Computed values

hexagonal AuCaP (No. 194) by HSE06 with spin-orbit coupling => spin–orbit lowering of the HSE06 gap Eg 0.00 eV
Na2TlBi (Fm-3m) by HSE06 with spin-orbit coupling => spin–orbit lowering of the HSE06 gap Eg 0.31 eV